Crystal & Case & Functional & Remark & Result \\
\hline
Si(111), with one Cl on each top Si atom & surface Si atom (bonded to 4 Si; 2.8 Å below the surface's top heavy atom; one of 9 alike) & r²SCAN ΔSCF on r²SCAN+rVV10 geometries & - & core-level Si 2p3/2 binding energy (from the vacuum level, calibrated to one measured line) 104.90 eV; core-level Si 2p3/2 binding-energy shift (relative to the substrate's own line) -0.17 eV; initial-state part of the Si 2p3/2 shift (relative to the substrate's own line) -0.26 eV; final-state (screening) part of the Si 2p3/2 shift (relative to the substrate's own line) 0.09 eV \\
SiO2 (amorphous, dried, strained and exposed Si, free OH: 1.4/nm²) & surface Si atom (bonded to 4 O, and to O of the adsorbate; 1.5 Å below the adsorbate-free surface's top heavy atom) beside intact adsorbed HCOOH, coverage 0.69 per nm² & r²SCAN ΔSCF on r²SCAN+rVV10 geometries & its lab check passed, but had no case like this; one small patch, and a learned potential made the glass; the surface is metastable, as it has a lower form; at best metastable, as a reacted form is lower & core-level Si 2p3/2 binding energy (from the vacuum level of the adsorbate-free surface, calibrated to one measured line) 109.67 eV; core-level Si 2p3/2 binding-energy shift (relative to the substrate's own line) 0.86 eV; initial-state part of the Si 2p3/2 shift (relative to the substrate's own line) 1.05 eV; final-state (screening) part of the Si 2p3/2 shift (relative to the substrate's own line) -0.19 eV \\
clean NiSi(010) slab (Miller indices referred to the Pnma cell with b shortest) & surface Si atom (bonded to 4 Ni and Si, and to C of the adsorbate; 0.2 Å above the adsorbate-free surface's top heavy atom; one of 3 alike) beside intact adsorbed aniline, coverage 0.89 per nm² & PBEsol ΔSCF on r²SCAN+rVV10 geometries & its lab check passed, but had no case like this; the thin slab distorts; the surface is metastable, as it has a lower form & core-level Si 2p3/2 binding energy (from the Fermi level, calibrated to one measured line) 99.61 eV; core-level Si 2p3/2 binding-energy shift (relative to the substrate's own line) -0.16 eV \\
amorphous Si3N4 with 4.3 NH2 and 4.3 NH per nm² & surface Si atom (bonded to 3 N, and to O of the adsorbate; 2.2 Å below the adsorbate-free surface's top heavy atom) beside reacted butanal (inserted into a surface Si-N bond), coverage 0.86 per nm² & PBEsol ΔSCF on r²SCAN+rVV10 geometries & its lab check passed, but had no case like this; one small patch, and a learned potential made the glass; the surface is metastable, as it has a lower form; other products may be lower & core-level Si 2p3/2 binding energy (from the vacuum level of the adsorbate-free surface, calibrated to one measured line) 105.10 eV; core-level Si 2p3/2 binding-energy shift (relative to the substrate's own line) -0.01 eV \\
pristine molybdenum (110) substrate & Si atom (in C3H7Si; bonded to C, and to 4 Mo of the surface) of reacted Si(nPr)Cl3 (split into C3H7Si (on Mo) and 3 × Cl (on Mo)), coverage 0.89 per nm² & RPBE ΔSCF on r²SCAN+rVV10 geometries & its lab check passed, but had no case like this; other products may be lower & core-level Si 2p3/2 binding energy (from the Fermi level, calibrated to one measured line) 98.64 eV \\
clean (110) surface of RuAl & Si atom (in Cl2Si; bonded to 2 Cl, and to 2 Ru of the surface) of reacted SiHCl3 (split into Cl2Si (on Ru), H (on Ru) and Cl (on Al and Ru)), coverage 1.00 per nm² & r²SCAN ΔSCF on r²SCAN+rVV10 geometries & its lab check passed, but had no case like this; other products may be lower & core-level Si 2p3/2 binding energy (from the Fermi level, calibrated to one measured line) 100.25 eV \\
pristine ruthenium (0001) substrate & Si atom (in Cl3Si; bonded to 3 Cl, and to 2 Ru of the surface) of reacted SiCl4 (split into Cl3Si (on Ru) and Cl (on Ru)), coverage 0.99 per nm² & RPBE ΔSCF on r²SCAN+rVV10 geometries & its lab check passed, but had no case like this; other products may be lower & core-level Si 2p3/2 binding energy (from the Fermi level, calibrated to one measured line) 101.32 eV \\
pristine copper (111) substrate & Si atom (in Cl3Si; bonded to 3 Cl, and to Cu of the surface) of reacted SiCl4 (split into Cl3Si (on Cu) and Cl (on Cu)), coverage 1.14 per nm² & RPBE ΔSCF on r²SCAN+rVV10 geometries & its lab check passed, but had no case like this; other products may be lower & core-level Si 2p3/2 binding energy (from the Fermi level, calibrated to one measured line) 101.39 eV \\
Ir(111), with a quarter layer of O in fcc hollows (2×2) & Si atom (bonded to H and 3 Cl, and to O and Ir of the surface) of intact adsorbed SiHCl3, coverage 0.98 per nm² & r²SCAN ΔSCF on r²SCAN+rVV10 geometries & its lab check passed, but had no case like this; partly dissociated, with a bond stretched by over 18%; at best metastable, as a reacted form is lower & core-level Si 2p3/2 binding energy (from the Fermi level, calibrated to one measured line) 101.06 eV \\
hydroxylated (-111) surface of monoclinic HfO2 with 2.3 terminal and 2.3 bridging OH groups per nm² & Si atom (in Cl5Si2; bonded to 2 Cl and Si, and to O of the surface) of reacted Si2Cl6 (split into Cl5Si2 (on Hf and O) and Cl (on Hf)), coverage 0.76 per nm² & HSE06 ΔSCF on r²SCAN+rVV10 geometries & its lab check passed, but had no case like this; other products may be lower & core-level Si 2p3/2 binding energy (from the vacuum level of the adsorbate-free surface, calibrated to one measured line) 107.23 eV \\
bare TiSi2 (001) substrate (C54 phase) & surface Si atom (bonded to Si and 4 Ti, and to Hf of the adsorbate; level with the adsorbate-free surface's top heavy atom; one of 2 alike) beside intact adsorbed HfI4, coverage 0.64 per nm² & RPBE ΔSCF on r²SCAN+rVV10 geometries & its lab check passed, but had no case like this; the thin slab distorts; the surface is metastable, as it has a lower form & core-level Si 2p3/2 binding energy (from the Fermi level, calibrated to one measured line) 99.04 eV; core-level Si 2p3/2 binding-energy shift (relative to the substrate's own line) -0.04 eV \\
bare, unpassivated (-111) surface of the monoclinic polymorph of ZrO2 & Si atom (in ClH2Si; bonded to 2 H and Cl, and to O of the surface) of reacted SiH2Cl2 (split into ClH2Si (on O and Zr) and Cl (on Zr)), coverage 0.75 per nm² & PBEsol ΔSCF on r²SCAN+rVV10 geometries & its lab check passed, but had no case like this; other products may be lower & core-level Si 2p3/2 binding energy (from the vacuum level of the adsorbate-free surface, calibrated to one measured line) 107.11 eV \\